crystal, space group, method, remark, result
KOH (potassium hydroxide), No. 14, HSE06, -, computed min. direct gap 5.62 eV; computed band gap in the presence of spin-orbit coupling 5.60 eV
Cs2MnTiTe4, No. 70, r2SCAN+rVV10, -, computed min. direct gap 1.07 eV; computed band gap in the presence of spin-orbit coupling 0.65 eV
Li2AgAuI4, No. 121, HSE06, -, computed min. direct gap 2.95 eV; computed band gap in the presence of spin-orbit coupling 2.70 eV; computed smallest same-k valence-to-conduction gap with SOC 2.70 eV
Li2CaZrS4, No. 10, r2SCAN, -, computed min. direct gap 1.33 eV
PbTiSiO5, No. 15, HSE06, -, computed min. direct gap 3.25 eV; computed band gap in the presence of spin-orbit coupling 3.17 eV; computed smallest same-k valence-to-conduction gap with SOC 3.22 eV
CaAl2Si2O7(OH)2·H2O, No. 63, HSE06, -, computed min. direct gap 7.18 eV; computed band gap in the presence of spin-orbit coupling 7.18 eV
CaTi2O4, Pmmn, HSE06, -, computed min. direct gap 2.21 eV
Ba2PtZrO6, No. 225, GW (G₀W₀@r2SCAN), -, computed min. direct gap 3.57 eV; quasiparticle weight at the valence band maximum 0.76; Z_CBM 0.79; computed band gap in the presence of spin-orbit coupling 3.45 eV; computed smallest same-k valence-to-conduction gap with SOC 3.47 eV
Cd3NpO6, R-3, r2SCAN+U, -, computed min. direct gap 2.71 eV; computed band gap in the presence of spin-orbit coupling 2.35 eV
Ca2NiWO6, P21/c, HSE06, -, computed min. direct gap 4.36 eV; computed band gap in the presence of spin-orbit coupling 4.19 eV
C12H6N4, No. 15, r2SCAN+rVV10, -, computed min. direct gap 4.26 eV
NaTlTiCl6, No. 149, HSE06, -, computed min. direct gap 2.57 eV; computed band gap in the presence of spin-orbit coupling 2.43 eV; computed smallest same-k valence-to-conduction gap with SOC 2.55 eV
RbNaSr2Br6, R3, HSE06, -, computed min. direct gap 5.67 eV; computed band gap in the presence of spin-orbit coupling 5.52 eV; computed smallest same-k valence-to-conduction gap with SOC 5.52 eV
RbAgAl2I8, No. 147, r2SCAN+rVV10, -, computed min. direct gap 3.17 eV; computed band gap in the presence of spin-orbit coupling 2.97 eV
Sr2CuCrO3S, No. 129, HSE06, -, computed min. direct gap 2.91 eV
PbAc3Ga5O14, No. 150, HSE06, -, computed min. direct gap 4.10 eV; computed band gap in the presence of spin-orbit coupling 4.01 eV; computed smallest same-k valence-to-conduction gap with SOC 4.04 eV
K5Li2PrF10, No. 62, HSE06, 4f levels left out, computed min. direct gap 8.81 eV
RbTlCl3, R-3, HSE06, -, computed min. direct gap 2.66 eV; computed band gap in the presence of spin-orbit coupling 2.20 eV; computed smallest same-k valence-to-conduction gap with SOC 2.64 eV
RbEr2Cu3S5, No. 63, HSE06, 4f levels left out, computed min. direct gap 2.54 eV
Pb2Sb2Te5, No. 164, HSE06, -, computed min. direct gap 0.69 eV; computed band gap in the presence of spin-orbit coupling 0.13 eV; computed smallest same-k valence-to-conduction gap with SOC 0.13 eV
CuMnO3F, No. 74, HSE06, -, computed min. direct gap 1.19 eV
Cs2ZnPdF6, No. 225, r2SCAN, -, computed min. direct gap 1.74 eV
C16H32CoN6O14, No. 2, HSE06, -, computed min. direct gap 3.97 eV
Ba5PdSe4, I4/mmm, HSE06, -, computed min. direct gap 0.72 eV; computed band gap in the presence of spin-orbit coupling 0.72 eV